Calculated properties

- low-cristobalite SiO2(101) (single-silanol coverage: 4.9 nm⁻²), band of the C-C stretch of CH bonded to two C and Ru (mixed with the bend of CH bonded to two C and Ru; the higher in wavenumber of 2 such; one mode per cell) at the reacting site after the step O-H* + Ru(EtCp)(dmpd) → O-Ru(EtCp)* + Hdmpd (dmpd = 2,4-dimethylpentadienyl), simulation cell of 1.6 nm²: GGA-PBEsol (remark: the product may have lower forms) mean length of the stretching bonds 1.441 Å
- bare buckled-dimer Si(100)-p(2×2) surface, band of the Si-Cl stretch of Cl bonded to Si (mixed with the motion of the slab's own bonds; one mode per cell) at the reacting site after the step MoO2Cl2 → MoO2Cl* + Cl*, simulation cell of 1.2 nm²: GGA-PBEsol (remark: the product may have lower forms) mean length of the stretching bonds 2.077 Å